First-principles data

According to DFT (PBEsol), the (11-20) face of rhombohedral perovskite CoLaO3 (10.8 Å film) has a surface energy per unit area of 1.26 J/m2.
According to PET-OMAD-S (machine-learned potential), the (11-20) face of trigonal AlBP2 (P3m1, No. 156) (3.5 Å film) has a surface energy per unit area of 0.67 J/m2.
According to DFT (PBEsol), the (0001) face of C40 Sn2Hf (12.8 Å film) (remark: doubtful: it includes the strain energy of another functional's geometry) has a surface energy per unit area of 1.39 J/m2.
According to SevenNet-0 (machine-learned potential), the (110) face of rocksalt LiCl (Fm-3m, No. 225) (3.6 Å film) has a surface energy per unit area of 0.23 J/m2.
At the revPBE level, the (010) surface of monoclinic HfO2 (P21/c) (10.4 Å film) (remark: doubtful: it includes the strain energy of another functional's geometry) shows a surface energy per unit area of 2.35 J/m2.
According to MACE-MPA-0 (machine-learned potential), the (100) surface of Ru3Pt (Imm2) (5.4 Å film) has a surface energy per unit area of 2.74 J/m2.
According to TPSS, the (100) surface of InGa2N3 (Cmc21) (9.9 Å film) (remark: doubtful: it includes the strain energy of another functional's geometry) has a surface energy per unit area of 1.66 J/m2.
According to DFT (PBEsol), the (110) face of TiN (7.4 Å film) has a surface energy per unit area of 3.04 J/m2.